First-principles data

At the LAK level, aluminum on hafnium's site in a stack of monoclinic HfO2(010) sandwiched between TiN(001) electrodes with 7.5 more oxygen atoms per nm² (in the m-HfO2 dielectric, 8.5 Å from the terminating plane of the electrode at interface 1, first shell of 7 O, density per area 9.4×10¹³ cm⁻²) (remark: one site in one model; not checked against measurements) shows a ΔH_f at the electrode Fermi level vs. fcc Al and hcp Hf of 2.74 eV.